First-principles data

| Compound | System | Theory | Remark | Integrated IR absorption intensity per cell, polarised along the surface normal [km/mol] |
|---|---|---|---|---|
| Q³ α-cristobalite SiO2(101) surface (4.9 SiOH nm⁻²) | band of the Si-O stretch of OH bonded to Si (mixed with the bend of OH bonded to Si; motion of the slab's own bonds; the lower in wavenumber of 2 such; one mode per cell) at the reacting site after the step O-SiMe3* + SiH2Cl2 → O-SiH2Cl* + SiMe3Cl (earlier: SiMe3(NMe2) binds at O-H and loses NMe2 as HNMe2), computational cell 1.6 nm² in area | rev-vdW-DF2 | not checked against measurements; the product may have lower forms | 80 |